Calculations on CoO(OH) (cobalt oxyhydroxide) in P2$_1$/c, #14 with r²SCAN+rVV10 yield a theoretical direct gap E$_g$^dir of 1.59 eV.
In the lab, NaMnO2 (β, Pmmn) shows a density of 4.2 g/cm³. Calculations on monoclinic sodium manganese dioxide with PBE0 yield a theoretical direct gap E$_g$^dir of 4.63 eV and a mass per unit volume of 4.23 g/cm3.
Calculations on KNbS2 in R-3m with HSE06 yield a theoretical direct gap E$_g$^dir of 1.60 eV.
With PBE, we obtain for P2 Pd1 Rb2 in Cmcm, #63 a theoretical direct gap E$_g$^dir of 1.19 eV.
With HSE06, we obtain for Pb1 Se2 Sn1 in R3m, #160 a theoretical direct gap E$_g$^dir of 0.40 eV.
Calculations on RbBi3O4Cl2 in Amm2 with HSE06 yield a theoretical direct gap E$_g$^dir of 3.69 eV.
Experiment gives Rb2TiF6 (P-3m1) a density of 3.6 g/cm³. Calculations on Rb$_2$TiF$_6$ (rubidium hexafluorotitanate) in Fm-3m, #225 with HSE06 yield a theoretical direct gap E$_g$^dir of 7.42 eV, a mass per unit volume of 3.29 g/cm3 and an energy relative to competing phases of 8 meV atom⁻¹.
Calculations on Bi1 I2 Sb1 in C2/m, #12 with HSE06 yield a theoretical direct gap E$_g$^dir of 1.34 eV.
With HSE06, we obtain for Cr$_3$O$_4$ (chromium(II,III) oxide) in P-1, #2 a theoretical direct gap E$_g$^dir of 4.00 eV and a mass per unit volume of 4.82 g/cm3.
In the lab, BeSO4 (tetragonal, I-4) shows a density of 2.443 g/cm³. With PBE0, we obtain for BeSO$_4$ (beryllium sulfate) in Pc, #7 a theoretical direct gap E$_g$^dir of 9.78 eV and a mass per unit volume of 2.44 g/cm3.
With HSE06, we obtain for Cs2 O12 W3 Zn2 in R3, #146 a theoretical direct gap E$_g$^dir of 5.80 eV.
With HSE06, we obtain for Bi2 Se4 Sn1 in R-3m, #166 a theoretical direct gap E$_g$^dir of 0.74 eV.